LaScCu4 (P6/mmm) | r²SCAN | enthalpy of formation: -0.21 eV per atom